{"formula": "cubic zinc-blende GaN with 25% of the cations substituted by Cr", "case": "no applied stress, one SQS realization with cell contents Ga₃₆Cr₁₂N₄₈", "xc": "r²SCAN+rVV10", "remark": "not checked against measurements; a structure has almost no gap, so the k-mesh may be too coarse", "total energy difference with respect to the wurtzite phase [meV per formula unit]": -5.9}
{"formula": "rs-ZnO with 2.08% Ge and 2.08% charge-compensating vacancies on the cation sites", "case": "no applied stress, one SQS realization with cell contents Zn₄₆GeO₄₈", "xc": "HSE06 on r²SCAN+rVV10 geometries", "remark": "the same calculation in r2SCAN+rVV10 missed its lab check", "total energy difference with respect to the wurtzite phase [meV per formula unit]": 222.0}